First-principles data

| compound | symmetry | system | method | remark | result |
|---|---|---|---|---|---|
| a-In-Zn-O (cation ratio In:Zn = 1:1) | - | O atom (neighbours Zn at 1.88 Å (which has 4 O), In at 2.01 Å (4 O), In at 2.15 Å (6 O); 2.73 Å from the defect) at an O vacancy holding two H (charge 0; as two H on metals; the missing O was bonded to 3 In and 1 Zn; nearest metals Zn at 1.9 Å, In at 2.1 Å, In at 2.2 Å, In at 2.8 Å and In at 3.0 Å) | LAK on r2SCAN geometries | such values missed their lab check; a learned potential made the glass | ¹⁷O quadrupolar coupling constant C_Q 4.78 MHz; asymmetry parameter of the nuclear quadrupole interaction 0.37 |
| V_PH complex close to the Al2O3/InP(001) (In-terminated) interface | - | 2.0 Å into the InP from interface 1, its upper cation-terminated (001) face against Al2O3 | HSE06 | one site in one model; its depth differs with its charge | net spin moment, q = -1 1 Bohr magnetons; H–In bond length, the shortest bond of the H atom, in charge state -1 1.845 Å; intrinsic atomic orbital (IAO) partial charge of H in charge state -1 -0.16 e; maximum Hirshfeld spin moment on a single atom (In), charge state -1 0.25 Bohr magnetons |
| a shorted capacitor of tetragonal (P4mm) BaTiO3 (001) between Pt(001) electrodes | - | 17 cation planes thick, ending in TiO2, fcc Pt strained to fit the film, abrupt single-domain model, with Hf in place of all the outermost cations at its top interface, polarized toward the top interface, planes counted from the interface that the polarization points away from | r2SCAN+rVV10 | not checked against measurements | PDOS of cation plane 13 at the Fermi level 0.00044 per eV per cation; PDOS of cation plane 14 at the Fermi level 0.00015 per eV per cation; PDOS of cation plane 15 at the Fermi level 0.011 per eV per cation; PDOS of cation plane 16 at the Fermi level 0.013 per eV per cation; PDOS of cation plane 17 at the Fermi level 0.075 per eV per cation |
| a free-standing (101) film of 6 cation layers cut from anatase (I41/amd) TiO2 | - | 2×1 cell, bare, doped with 1 Al for Ti and 1 interstitial H per 39 Å² cell, dopants in the second cation layer | one-shot HSE06 on r2SCAN+rVV10 orbitals and geometries | not checked against measurements; one-shot gaps come out too wide in this compound; the k-mesh can miss a band edge | electron affinity of the surface near the dopants 4.09 eV; electron affinity Eea of the film face away from the dopants 4.22 eV; computed bandgap (counting any surface states) 4.17 eV |
| monoclinic HfO2:Se (P21/c, Se on 3.12% of anion sites) | - | no applied stress or strain, modeled with a Hf32O62Se2 cell | r2SCAN+rVV10 | - | monoclinic angle β 98.7 degrees; volume per cation site 34.72 Å3 |
| wurtzite aluminum nitride | P6_3mc | complex of hafnium replacing aluminum and hafnium replacing aluminum, charge +1, spin 1/2, about Cs symmetry, nucleus: Al with 4 N at 1.87 to 1.91 Å, 3.08 Å from the atom with the most spin | PBEsol on HSE06 geometries | - | ²⁷Al nuclear quadrupole coupling constant (NQCC) -3.28 MHz; Voronoi atomic spin population ρ 0.074 electrons |
| a-In-Zn-O (cation ratio In:Zn = 5:1) | - | O atom (bonded to 4 In; 2.51 Å from the defect) at interstitial H (charge +1; as a hydroxyl; nearest metals In at 2.6 Å, In at 2.6 Å, In at 2.6 Å, In at 2.8 Å and Zn at 2.8 Å) | HSE06 on r2SCAN geometries | such values missed their lab check; a learned potential made the glass; includes a lasting rearrangement of the glass; the sign means little, as η is near 1 | ¹⁷O quadrupolar coupling constant C_Q -1.55 MHz |
| zinc-blende boron phosphide | F-43m | fluorine replacing phosphorus, neutral, F relaxed off-center | HSE06 (partly with r2SCAN force constants) + T-matrix | not checked against measurements; from a small supercell, whose images affect the defect strongly | lowest-lying phonon scattering resonance frequency, phase-shift derived, sharp or broad 4.1 THz |
| C2H5 adsorbed on the Ru(0001) surface with 4.9 preadsorbed C2H5 per nm² | - | slab area 1.02 × 10⁻¹⁴ cm² per cell | RPBE//rev-vdW-DF2 | the same calculation in rev-vdW-DF2 missed its lab check on clean surfaces; the layer has a lower arrangement that the search missed | formation energy relative to CH4(g) and H2(g) 2.37 eV; coverage-induced change in adsorption energy from the clean surface (positive if weaker) 0.73 eV |
| amorphous Ga-Zn oxide (Ga:Zn = 1:1) | - | O atom (bonded to 1 Ga and 3 Zn; 3.60 Å from the defect) at an O vacancy (charge 0; the missing O was bonded to 2 Ga and 1 Zn; nearest metals Ga at 1.2 Å, Ga at 1.7 Å, Zn at 2.7 Å, Ga at 3.1 Å and Zn at 3.3 Å) | LAK on r2SCAN geometries | such values missed their lab check; a learned potential made the glass | ¹⁷O quadrupolar coupling constant C_Q -3.51 MHz |
| terbium-doped tetragonal Hf0.5Zr0.5O2 (space group P42/nmc) with Tb on 18.8% of its cation sites and compensating vacancies on 4.69% of its O sites | - | relaxed lattice parameters and positions (zero stress), one Hf13Zr13Tb6O61 SQS, no configurational averaging | r2SCAN+rVV10 | the tetragonal cell is distorted, and is tetragonal only on average; nearer to cubic than to tetragonal | Born effective charge Z* of Tb (average) 4.01 e; Born effective charge Z* of Hf (average) 5.25 e; Born effective charge Z* of Zr (average) 5.34 e; Born effective charge Z* of O (average) -2.65 e |
| hydroxylated β-Ga2O3(010), with 5.8 terminal OH and 5.8 bridging OH per nm² | - | Cl atom (in Cl5Si2; bonded to Si; accepting an H bond from O) of the adsorbed product of the step O-H* + Si2Cl6 → O-Si(SiCl3)Cl2* + HCl (SiCl3 = trichlorosilyl), coverage 0.73 per nm² | r2SCAN ΔSCF on r2SCAN+rVV10 geometries | its lab check passed, but had no case like this; the product may have lower forms | BE(Cl 2p3/2) relative to E_vac of the surface prior to adsorption (single-line experimental calibration) 203.34 eV |
| zinc-blende gallium arsenide | - | complex of boron replacing gallium and a vacant arsenic site, net magnetization 1 μB (q = 0), 0 μB (q = -1), metastable geometry for q = 0 | r²SCAN | the same atoms are lower as another defect; the pair isn't bound at some charges | ΔQ in the one-dimensional configuration coordinate diagram (0/-1) 8.13 amu^½ Å; largest shift in atomic position between the relaxed 0 and -1 charge states 0.70 Å |
| CO on a hydroxylated MgO(111) slab, bridging OH density 13.1 nm⁻² | - | 1.09 intact molecules per nm² | r2SCAN+rVV10 | - | shortest adsorbate-surface C(ads)···H(surf) contact (non-bonded) 2.36 Å; maximum change in C–O bond length upon adsorption 0.001 Å |
| amorphous Ga-Zn oxide (Ga:Zn = 5:1) | - | O atom (bonded to 3 Ga at 1.85 to 1.97 Å), defect-free, quenched sample 3 | LAK on r2SCAN geometries | such values missed their lab check; a learned potential made the glass | ¹⁷O quadrupolar coupling constant C_Q 3.22 MHz |
| hydrogenated amorphous silicon carbide (SiC:H) with 42% H (modelled as Si40C44H60) | - | reaction Si-CH3 + CH3OH → Si-OCH3 + CH4 of one molecule with one Si-CH3 bond, at one 1.86 Å bond picked as typical, with the attacked Si bonded to 4 C, and the leaving C to 3 H and 1 Si at angles of 107°, 113° and 114° to the bond | r2SCAN+rVV10 | this method missed its lab check on reaction energies; the glass is a bond-switching model | energy change on reaction (starting from the free gas and the empty glass, by-product lost to the gas phase, negative if energetically favoured) -1.31 eV |
| bare rutile SnO2(110) | - | ordered monolayer of the thiol C12H23F3S (R-SH → RS* + H*, R = 12,12,12-trifluorododecyl, H* on a surface anion), grafting density 4.66 molecules/nm², 2 per simulation cell | rev-vdW-DF2 | sensitive to the slab's thickness | N_gauche in the tails 0 per cell; average number of molecule–surface bonds 1 per molecule; mean bonding distance between sulfur in the molecule and tin in the surface 2.54 Å |
| ordered Hf0.5Zr0.5O2 | Pc | complex of tantalum replacing hafnium and yttrium replacing hafnium, alloy with ordered site occupancies, energetically preferred defect structure taken separately for each charge | HSE06 | not checked against measurements | relaxation volume in charge state -1 with the Fermi level at the valence band maximum 5.1 Å3; trace of the relaxation volume tensor for q = -1, EF at the CBM 3.3 Å3 |
| Si–H bond of the SiGe model cluster SiH(GeH3)2–H oxidized by aqueous CH3C(O)OOH in the presence of HF | - | 3 extra waters included explicitly, relative to the preassociated etchant at 1 M, single-step oxidation path | r2SCAN-D4/SMD//B3LYP-D4 | this method missed its lab check; the change with temperature is unreliable | log₁₀(k_TST/s⁻¹) per bond (80 °C, [preassociated etchant] = 1 M) -1.6 |
| amorphous InGaZnO4 (cooled at 3 K/ps) | - | O atom (of a hydroxyl; neighbours Zn at 2.01 Å (which has 4 O), In at 2.28 Å (6 O), In at 2.30 Å (5 O); H at 0.987 Å; 0.99 Å from the defect) at interstitial H (charge +1; as a hydroxyl; nearest metals Zn at 2.4 Å, In at 2.6 Å, In at 2.7 Å, Zn at 2.9 Å and Zn at 3.0 Å), 1 eV broadening, energy scale calibrated to ZnO's measured peak | LAK with a full core hole on r2SCAN geometries | not checked against measurements; a learned potential made the glass | maximum cross-section σ_max of the 1st of 3 O K-edge absorption peaks 1.08 Mb; cross section at the 2nd of 3 maxima in the O K-edge NEXAFS 1.14 Mb; O K-edge absorption cross section at the 3rd of 3 peaks 0.38 Mb |
| Sn substituting for Al at the coincidence interface of Al-terminated θ-CuAl2(001) with two sheets of graphene | - | substitutional solute, most compressed Al site, 1.08 nm² of interface per solute atom, 3:20 commensurate surface cells, in-plane rotation 15°, graphene strained 3.5% and -0.4% | r2SCAN+rVV10 | not checked against measurements; an idealized interface, with no sites tried inside the graphene | E_seg vs. substitutional solute in bulk CuAl2 (E_seg < 0: segregation favored) 0.15 eV |
| Si2Cl6 on a suspended single layer of WS2 | - | 0.72 intact molecules per nm² | RPBE-D3//r2SCAN+rVV10 | not checked against measurements | adsorbate binding energy Eb (more negative = stronger binding) -0.55 eV |
| ordered Ga0.25Al0.75P | P-43m | boron replacing gallium, ordered phase of the alloy | r2SCAN with HSE06 band edges | - | sole stable charge state 0.00 e |
| pre-reaction complex of the gas-phase ligand exchange SiCl2(CH3)2 + Al(CH3)3 → SiCl(CH3)3 + Al(CH3)2Cl | - | singlet spin state | ωB97X-D3(BJ) | - | relative entropy at 298 K and 1 bar (vs. separated reactants) -157.7 J/(mol K); total Hirshfeld charge of the reactant 1 fragment 0.22 e |
| initially clean TiN(100) with 5.6 Cl atoms added per nm² | - | recoil ejection of TiCl from the surface, TiCl recoiling as a unit along the outward normal, bound to the surface by 5 Ti–N bonds, its Ti initially 2.25 Å below the uppermost atom, 0.71 nm² supercell at 0 K | r2SCAN molecular dynamics | not checked against measurements | estimated outward kinetic energy of the ejected TiCl after a recoil of 8.294 eV 0.05 eV; estimated outward kinetic energy of the ejected TiCl after a recoil of 8.789 eV 0.64 eV; estimated outward kinetic energy of the ejected TiCl after a recoil of 11.55 eV 3.19 eV |
| otherwise uncovered (001) face of silicon in its 2×1 reconstruction | - | band of the Si-Br stretch of Br bonded to Si (mixed with the motion of the slab's own bonds; one mode per cell) at the reacting site before the step Br* + H* → HBr(g) (at the two atoms of one dimer (Si-Br and Si-H)), computational cell 2.4 nm² in area | rev-vdW-DF2 | not checked against measurements | surface-normal component of the infrared intensity per cell 14 km/mol |
| iridium | Fm-3m | kink in the A-type step on the (111) surface, calculated on vicinal (659) with 8.9 Å wide terraces and a kink–kink distance of 9.5 Å, no reconstruction | GGA-PBEsol | the same calculation in r2SCAN+rVV10 missed its lab check; not converged with the slab's thickness or the k-mesh | formation energy per kink 291 meV; mean thermal kink spacing x0 (independent-kink estimate, 25 °C) 11000 nm; mean thermal kink spacing x0 (independent-kink estimate, 200 °C) 170 nm; mean thermal kink spacing x0 (independent-kink estimate, 400 °C) 21 nm |
| the gas-phase protolysis SiH2Cl2 + CH3CH2OH → SiHCl2OCH2CH3 + H2 | - | - | ωB97X-D3(BJ) | - | new Si–O bond length in the first product 1.61 Å; Mayer bond order (MBO) of the newly formed Si–O bond in the first product 1.26; q_Hirshfeld(Si) in product 1 0.41 e; length of the new H-H bond in the second product 0.76 Å; MBO(H–H) for the new bond in product 2 1.00 |
| h-BN | P63/mmc | Be on B's site next to C on N's site, at the measured lattice, charge 0, spin 1, about C2v symmetry, nucleus: B with 3 N at 1.41 to 1.47 Å, 3.05 Å from the atom with the most spin, mean of 2 alike | HSE06 | the ground state is unsure; in a test radical the isotropic part was over 25% off the all-electron value | isotropic component of the boron-11 hyperfine interaction -1.69 MHz; ¹¹B anisotropic hyperfine constant b (A∥ = a + 2b) 0.54 MHz |
| zirconium disilicide | Cmcm | unsupported 2.48-nm-thick nanosheet with (010) faces, made, 16-atomic-layer slab, both surfaces Si-terminated, unrelaxed spacing of 2.14 Å to the subsurface Zr layer, T = 300 K, transport along [100] | r²SCAN | not checked against measurements | ballistic conductance per unit width at E − EF = -0.2 eV 14.0 G₀/nm; ballistic conductance per unit width at E − EF = -0.1 eV 13.3 G₀/nm; ballistic conductance per unit width at E − EF = +0.1 eV 12.1 G₀/nm; ballistic conductance per unit width at E − EF = +0.2 eV 13.0 G₀/nm |
| a-SiO2 surface with an areal OH density of 4.1 × 10¹⁴ cm⁻² | - | reaction (O)2GaMe* + H2O → (O)2Ga(OH)* + CH4 (co-reactant's ligand exchange; following O-H* + GaMe3 → O-GaMe2* + CH4 and then O-H* + O-GaMe2* → (O)2GaMe* + CH4; the grafted Ga is bonded to two O of the surface), simulation box cross-sectional area: 1.45 nm2 | HSE06-D3(BJ)//r2SCAN+rVV10 | one patch of a glass that a learned potential made | computed E_gap (thin slab, incl. surface states, before reaction) 6.94 eV; pre-reaction HOMO level of the slab relative to E_vac -8.50 eV; position of the initial slab's lowest empty electronic state relative to E_vac -1.56 eV; computed thin-slab band gap including surface states at the transition state 6.86 eV; computed thin-slab band gap including surface states after the reaction and removal of any gaseous product 7.06 eV; vacuum-referenced highest occupied level of the reacted slab once any volatile product has desorbed -8.99 eV |
| hydroxylated w-ZnO(0001) with a bridging OH coverage of 5.6 nm⁻² | - | I atom (bonded to Si; accepting an H bond from O) of intact adsorbed SiH2I2, coverage 0.92 × 10¹⁴ cm⁻² | r2SCAN+rVV10 | the slab has an unscreened polarization field; at best metastable, as a reacted form is lower; a bond of the surface opens | I-Si bond distance 2.80 Å; H···A hydrogen-bond length (accepted from O) 2.50 Å; height h above the top non-H atom of the adsorbate-free slab 3.3 Å |